Computed values

Calculations on CaCu₂SiSe₄ in No. 121 (in the unit cell of CaCu₂SiS₄) with DFT (PBEsol) yield a calculated E_g (direct) of 1.327 eV.

Calculations on La2S3 in R-3c with GW (G0W0 from r2SCAN) yield a calculated E_g (direct) of 4.337 eV. In experiments on La2S3 (γ, Th3P4-defect structure, I-43d), the optical gap is 2.9 eV.